{"compound": "diffusion of V_Ta along the (0001) twin interface in TaN (WC type)", "method": "RPBE", "remark": "not checked against measurements", "defect segregation energy with respect to bulk TaN (negative = bound) [eV]": -1.05}